Calculated properties

formula & symmetry & system & functional & remark & result \\
\hline
anatase TiO2 with 2 Ti replaced by Ge in a supercell of 8 formula units & - & single SQS, zero stress, space group C2/m & DFT (LDA) & not checked against measurements & calculated band gap 2.11 eV \\
layered hexagonal (held flat) AlN with Sc on 16.7% of the cation sites, with the dopants filling whole columns along c & - & stress-free, Al40Sc8N48 cell & DFT (r2SCAN) & the same calculation in HSE06 missed its lab check & calculated band gap (counting any defect levels) 2.18 eV \\
rutile TiO2 with 1 Ta for Ti and 1 N for O in 8 formula units & - & lowest arrangement found, stress-free, space group Cm & DD-PBE0 on r2SCAN+rVV10 geometries & not checked against measurements & calculated band gap 2.88 eV \\
La-doped wurtzite AlN with La on 8.33% of cation sites & - & (0001) film, +3% biaxial strain, Al44La4N48 SQS cell, homogeneous polarization switching via the h-BN-like structure & HSE06 on r2SCAN+rVV10 geometries & - & calculated band gap (at the transition state) 3.53 eV \\
SrTiO3-based perovskite alloy with 6 Y on the Sr sublattice and 6 Al on the Ti sublattice per 8 formula units & - & one quasi-random cell, stress-free, space group Pm & HSE06 on r2SCAN+rVV10 geometries & not checked against measurements & calculated band gap 4.53 eV \\
Si-substituted Pca2₁ Hf0.5Zr0.5O2, 3.12% of cation sites & - & fully relaxed, one Zr16Hf15SiO64 SQS, uniform shift-across (SA) switching path through Pbcm, O passing through the cation planes & HSE06 on r2SCAN+rVV10 geometries & - & calculated band gap (at the transition state) 5.61 eV \\
polar orthorhombic (Pca21) Hf0.5Zr0.5O2 with Ce on 6.25% of the cation sites & - & (001) film at 0% biaxial strain, one quasi-random Hf15Zr15Ce2O64 cell & DFT-PBEsol & not checked against measurements & calculated band gap (counting any defect levels) 2.09 eV \\
polar orthorhombic (Pca21) HfO2 with Ca on 3.12% of the cation sites and compensating vacancies on 1.56% of the O sites & - & (111) film at +3% biaxial strain, one quasi-random Hf31CaO63 cell, uniform polarization reversal with the polar and spacer layers swapping roles & HSE06 on r2SCAN+rVV10 geometries & another path to the same state is lower & calculated band gap (at the transition state) 5.44 eV \\
Fe-doped wurtzite AlN with Fe on 4.17% of cation sites & - & fully relaxed, single Al46Fe2N48 SQS & hybrid DFT (HSE06) & this method missed its lab check & calculated band gap (counting any defect levels) 3.80 eV \\
monoclinic (P21/c) HfO2 with Se on 6.25% of the anion sites & - & relaxed lattice, Hf32O60Se4 simulation cell & DFT-PBEsol & not checked against measurements & calculated band gap (counting any defect levels) 2.92 eV \\
monoclinic (P21/c) ZrO2 with Pr on 6.25% of the cation sites and compensating vacancies on 1.56% of the O sites & - & stress-free, one quasi-random Zr30Pr2O63 cell & hybrid DFT (HSE06) & not checked against measurements; 4f levels left out & calculated band gap (counting any defect levels) 5.01 eV \\
Ge-doped m-Hf0.5Zr0.5O2 (P21/c), 3.12 cat% Ge & - & fully relaxed, single Zr16Hf15GeO64 SQS & hybrid DFT (HSE06) & not checked against measurements & calculated band gap (counting any defect levels) 5.32 eV \\
monoclinic HfO2, space group P21/c, with Al on 12.5% and Nb on 12.5% of cation sites & - & fully relaxed, single Hf24Al4Nb4O64 SQS & HSE06 on r2SCAN+rVV10 geometries & not checked against measurements & calculated band gap (counting any defect levels) 4.36 eV \\
HfO2:(Al,Nb) in the polar Pca2₁ phase, on 6.25% and 6.25% of cation sites respectively & - & fully relaxed, single Hf28Al2Nb2O64 SQS & hybrid DFT (HSE06) & not checked against measurements & calculated band gap (counting any defect levels) 4.82 eV \\
zb-AlN:Ca,Ti with Ca on 16.7% and Ti on 16.7% of cation sites & - & fully relaxed, single Al32Ca8Ti8N48 SQS & DFT (LDA) & the same calculation in HSE06 missed its lab check & calculated band gap (counting any defect levels) 1.47 eV \\
rutile TiO2 with 1 Ba for Ti and 1 O vacancy in 12 formula units & - & lowest arrangement found, stress-free, space group P1 & DD-PBE0 on r2SCAN+rVV10 geometries & not checked against measurements; the rutile cell is probably only metastable; the rutile cell is partly reconstructed; the rutile cell can't hold a distortion that may lower it & calculated band gap 3.61 eV \\
Ce-substituted Pca2₁ ZrO2, 25% of cation sites & - & zero stress, single Zr24Ce8O64 SQS, lowest-energy unconstrained switching path found, 32 f.u. reversed & HSE06 on r2SCAN+rVV10 geometries & the polar phase is strongly distorted & calculated band gap (at the transition state) 3.83 eV \\
rutile-structured TiO2 with Ta-for-Ti substitutions and Ti vacancies (4 and 1, respectively, per 12 f.u.) & - & most stable of the arrangements considered, mechanically free, symmetry Pm & HSE06 on r2SCAN+rVV10 geometries & not checked against measurements; the rutile cell can't hold a distortion that may lower it & calculated band gap 3.47 eV \\
B-doped wurtzite AlN (25% of cations replaced), dopants in full columns along [0001] & - & relaxed lattice, Al36B12N48 simulation cell & HSE06 on r2SCAN+rVV10 geometries & this method missed its lab check & calculated band gap (counting any defect levels) 5.86 eV \\
tetragonal VF2 & P42/mnm & - & optB88-vdW//rev-vdW-DF2 & has imaginary modes; open d shells are described poorly without a U; on a k-mesh that can miss the band edges & calculated band gap 1.33 eV \\
AbA CaC-stacked van der Waals heterostructure of monolayer WSSe (S-W-Se, S side down) on monolayer WSe2 & - & stacking order: bottom → top, anions: uppercase, in-plane lattices: strained to match & DFT (LDA) & not checked against measurements & calculated band gap 1.02 eV \\
Nd-doped tetragonal (P42/nmc) ZrO2 with Nd on 6.25% of cation sites and compensating vacancies on 1.56% of O sites & - & fully relaxed, single Zr30Nd2O63 SQS & r2SCAN+rVV10 & not checked against measurements; 4f levels left out & calculated band gap (counting any defect levels) 4.45 eV \\
rutile modification of TiO2 & - & pseudomorphic (101) layer, equibiaxial strain -3%, crystal symmetry P21/c & HSE06 on r2SCAN+rVV10 geometries & not checked against measurements & calculated band gap 3.42 eV \\
Gd-substituted polar orthorhombic Hf0.5Zr0.5O2 with Gd on 6.25% of cation sites and 1.56% of the O sites vacant to compensate it & - & film orientation (001), -2% biaxial strain, Hf15Zr15Gd2O63 simulation cell, one quasi-random structure & HSE06 on r2SCAN+rVV10 geometries & not checked against measurements; 4f levels left out & calculated band gap (counting any defect levels) 4.89 eV \\
Ga-substituted polar orthorhombic Hf0.5Zr0.5O2 with Ga on 6.25% of cation sites and 1.56% of the O sites vacant to compensate it & - & coherent with the (001) plane of the polar phase at -3% biaxial strain, in its own most stable orientation, one SQS supercell (Hf15Zr15Ga2O63) & DFT (r2SCAN) & not checked against measurements & calculated band gap (counting any defect levels) 4.04 eV \\
antipolar Pbca phase of ZrO2 with 3.12% of the cations replaced by Y, another 3.12% by Sc and 1.56% of the O atoms removed for charge compensation & - & fully relaxed, single Zr30YScO63 SQS & DFT-PBEsol & not checked against measurements & calculated band gap (counting any defect levels) 3.47 eV \\
P21/c Hf0.5Zr0.5O2 with 12.5% of the cations replaced by Y, charge-balanced by O vacancies at 3.12% site concentration & - & coherent with the (001) plane of the polar phase at +2% biaxial strain, in its own most stable orientation, one SQS supercell (Hf14Zr14Y4O62) & HSE06 on r2SCAN+rVV10 geometries & not checked against measurements & calculated band gap (counting any defect levels) 5.16 eV \\
HfO2 (Pca2₁) & - & (011) film, equibiaxial strain +2% (tensile positive) & DFT (r2SCAN) & not checked against measurements & calculated band gap 4.98 eV \\
monoclinic ZrO2, space group P21/c, with Y on 12.5% and Mo on 6.25% of cation sites & - & fully relaxed, single Zr26Y4Mo2O64 SQS & r2SCAN+rVV10 & not checked against measurements & calculated band gap (counting any defect levels) 2.13 eV \\
wurtzite AlN with Sr on 12.5% of the cation sites and Sn on 12.5% of the cation sites & - & stress-free, one quasi-random Al36Sr6Sn6N48 cell & DFT-PBEsol & the same calculation in HSE06 missed its lab check & calculated band gap (counting any defect levels) 0.73 eV \\
P42/nmc ZrO2 containing 6.25 cation% Gd, 6.25 cation% Ga and compensating vacancies on 3.12% of O sites & - & fully relaxed, single Zr28Gd2Ga2O62 SQS & HSE06 on r2SCAN+rVV10 geometries & not checked against measurements; 4f levels left out & calculated band gap (counting any defect levels) 5.51 eV \\
Pb-doped tetragonal (P42/nmc) ZrO2 with Pb on 9.38% of cation sites and compensating vacancies on 4.69% of O sites & - & fully relaxed, single Zr29Pb3O61 SQS & r2SCAN+rVV10 & not checked against measurements; the tetragonal cell is distorted, and is tetragonal only on average & calculated band gap (counting any defect levels) 3.47 eV \\